First-principles data

According to PBEsol (partly with r2SCAN force constants) + T-matrix, an O interstitial in C in Fd-3m (uncharged) (remark: not checked against measurements; from a small supercell, whose images affect the defect strongly) has a lowest resonant phonon-scattering frequency (sharp or broad, from the scattering phase shifts) of 4.1 THz.

According to PBEsol (partly with r2SCAN force constants) + T-matrix, a substitutional Sn impurity at the Al site in alpha-Al$_2$O$_3$ in R-3c (in the q = -1 charge state) (remark: not checked against measurements; the defect's scattering is probably a little low; a charged defect's resonance can depend on the cell's size) has a lowest resonant phonon-scattering frequency (sharp or broad, from the scattering phase shifts) of 3.3 THz.

At the r2SCAN + T-matrix level, a substitutional Rh impurity at the Si site in beta-Si$_3$N$_4$ (in the q = +1 charge state) (remark: not checked against measurements; the defect's scattering is probably a little low; a charged defect's resonance can depend on the cell's size; this method makes the pure crystal's conductivity far too high) shows a lowest resonant phonon-scattering frequency (sharp or broad, from the scattering phase shifts) of 3.5 THz.

According to PBEsol (partly with r2SCAN force constants) + T-matrix, a substitutional Hf impurity at the Ga site in ZnInGaO$_4$ in R3m (ordered model, q = +1) (remark: not checked against measurements; the defect's scattering is probably a little low; a charged defect's resonance can depend on the cell's size; the real, disordered material conducts heat much less well) has a lowest resonant phonon-scattering frequency (sharp or broad, from the scattering phase shifts) of 2.9 THz.

At the PBEsol (partly with r2SCAN force constants) + T-matrix level, a substitutional H impurity at the O site in monoclinic Ga$_2$O$_3$ (3-fold O site with 2 tetrahedral Ga neighbors, q = +1) (remark: not checked against measurements; the defect's scattering is probably a little low; a charged defect's resonance can depend on the cell's size) shows a lowest resonant phonon-scattering frequency (sharp or broad, from the scattering phase shifts) of 5.2 THz.

According to PBEsol (partly with r2SCAN force constants) + T-matrix, a substitutional Mn impurity at the C site in zinc-blende SiC (charge state +2, 3 unpaired electrons, off-site Mn resembling a vacancy-interstitial pair) (remark: not checked against measurements; the defect's scattering is probably a little low; a charged defect's resonance can depend on the cell's size; leaves out scattering by the defect's spin or reorientation; from a small supercell, whose images affect the defect strongly) has a lowest resonant phonon-scattering frequency (sharp or broad, from the scattering phase shifts) of 3.7 THz.